We ran RPBE//rev-vdW-DF2 on molybdenum dichloride dioxide (MoO2Cl2) in Cc (remark: not checked against measurements; has imaginary modes) and found that its harmonic ΔG_f(200 °C) with respect to Mo(s), O2(g, 1 bar) and Cl2(g, 1 bar) is -1.056 eV atom⁻¹, its harmonic ΔG_f(300 °C) with respect to Mo(s), O2(g, 1 bar) and Cl2(g, 1 bar) is -0.991 eV atom⁻¹ and its harmonic ΔG_f(400 °C) with respect to Mo(s), O2(g, 1 bar) and Cl2(g, 1 bar) is -0.928 eV atom⁻¹.
We ran r²SCAN+rVV10//rev-vdW-DF2 on zinc-blende cobalt mononitride (remark: not checked against measurements; has imaginary modes) and found that its harmonic-phonon reaction free energy for formation from solid Co and N2 gas (200 °C, 1 bar) is 0.263 eV atom⁻¹, its harmonic-phonon reaction free energy for formation from solid Co and N2 gas (300 °C, 1 bar) is 0.303 eV atom⁻¹ and its harmonic-phonon reaction free energy for formation from solid Co and N2 gas (400 °C, 1 bar) is 0.342 eV atom⁻¹.